Calculated properties

reaction Ru(cod)(CO)3* → Ru(cyclo[CCH2CH2CHCHCH2CH2CH])(CO)3* + H* on Ru(0001) precovered with 7.5 O per nm², 1.59 nm² cell, cod: 1,5-cyclooctadiene by rev-vdW-DF2 => carbon-hydrogen distance in the activated complex (bond being broken) 1.61 Å, magnitude of the imaginary frequency at the transition state in the rigid-slab approximation 512 cm-1, q_ads(TS), net Bader charge -0.84 e, ZPE correction to the forward barrier -0.18 eV
amorphous indium gallium oxide with an atomic In:Ga ratio of 3:1, O atom (neighbours Ga at 1.93 Å (which has 4 O), In at 2.20 Å (5 O), In at 2.37 Å (5 O), In at 2.42 Å (6 O); 3.18 Å from the defect) at an O vacancy (charge 0; the missing O was bonded to 2 In and 2 Ga; nearest metals Ga at 1.7 Å, In at 2.3 Å, Ga at 2.4 Å, In at 2.5 Å and Ga at 3.5 Å) by r2SCAN with a full core hole (remark: such values missed their lab check; a learned potential made the glass; the structure isn't a minimum in HSE06; it may ionize in a larger cell) => O K-edge onset energy relative to that of the same atom in the defect-free cell 0.65 eV, shift of the intensity-weighted mean energy of the O K-edge absorption vs. the same atom with the defect absent -0.16 eV